Simulation summary

HSE06@PBE predicts that GeSi3 (R3m) (at 1.5 GPa) has a computed smallest direct gap of 1.729 eV.